Computed values

Cd4Zn2Se5Te in P3m1 (at 2 GPa) was studied in r²SCAN, where its lattice parameter a equals 4.205 angstrom, its lattice constant c equals 21.00 angstrom, its mass per unit volume equals 5.695 g/cm3, its mean nearest-neighbor separation equals 2.565 angstrom, its min. Se–1NN distance equals 2.440 angstrom and its maximum distance from Se to its first-shell neighbors equals 2.624 angstrom.

Within PET-OMat-S (machine-learned potential), rhombohedral Au2InPdSb2 in R3m (remark: without LO-TO splitting) is found to have a highest optical phonon frequency at Γ of 156 cm-1.